{"compound": "monoclinic CaZrGeO5", "space_group": "C2/c", "system": "-0.8% isotropic strain within the (001) plane", "method": "HSE06", "calculated band gap Eg [eV]": 5.75}
{"compound": "rhombohedral ZnCd4S2Te3", "space_group": "R3m", "method": "HSE06", "calculated minimum direct band gap [eV]": 0.948}
{"compound": "tetragonal Li2CuPS4", "space_group": "I-4", "method": "PET-OMAD-S (machine-learned potential)", "c44 [GPa]": 29.62, "ν_VRH": 0.330, "aggregate compressional wave velocity VP [km/s]": 5.127, "transverse sound velocity vt of the polycrystalline aggregate [km/s]": 2.585, "elastic-constant Debye temperature TD [K]": 327.9}
{"compound": "NbMo3", "space_group": "P4/mmm", "method": "PBEsol", "mean atomic volume [Å^3/atom]": 15.8}
{"compound": "rhombohedral RbLi2As", "space_group": "R-3m", "method": "PBEsol", "mean atomic volume [Å^3/atom]": 24.9}
{"compound": "hexagonal tantalum diarsenide", "space_group": "P6_422", "method": "optB88-vdW", "calculated band gap Eg [eV]": 0.00}
{"compound": "tetragonal Ti3WIn2", "space_group": "P4/mmm", "method": "PBEsol", "ρλ along the c-axis [10⁻¹⁶ Ω m²]": 27.34, "ν_VRH": 0.300, "aggregate compressional wave velocity VP [km/s]": 4.883, "transverse sound velocity vt of the polycrystalline aggregate [km/s]": 2.611, "elastic-constant Debye temperature TD [K]": 334.2}
{"compound": "tetragonal YGe2NbO8", "space_group": "I-4m2", "method": "PET-OMat-S (machine-learned potential)", "c44 [GPa]": 69.38, "ν_VRH": 0.313, "aggregate compressional wave velocity VP [km/s]": 7.269, "transverse sound velocity vt of the polycrystalline aggregate [km/s]": 3.793, "elastic-constant Debye temperature TD [K]": 547.2}
{"compound": "triclinic Lu3InO4F4", "space_group": "P1", "method": "r2SCAN", "static dielectric constant ε0": 10.2}
{"compound": "rhombohedral Ge7Si", "space_group": "R3m", "method": "r2SCAN", "a-axis length [angstrom]": 3.990, "unit cell dimension c [angstrom]": 39.06, "ρ [g/cc]": 4.963, "average nearest-neighbor distance [angstrom]": 2.433}
{"compound": "hexagonal WV3C4", "space_group": "P-6m2", "method": "r2SCAN", "bulk resistivity at room temperature [micro-ohm cm]": 60.0}
{"compound": "hexagonal Zr3In3Al2", "space_group": "P-62m", "system": "in the unit cell of Ti3In3Al2", "method": "PBEsol", "calculated band gap Eg [eV]": 0.00}